First-principles data

With PET-OMAD-S (machine-learned potential), we obtain for a two-dimensional structure of Pd2SSe2Te an energy of mixing from Pd2TeSe3 and Pd2TeS3 as such sheets of 6.272 meV/atom.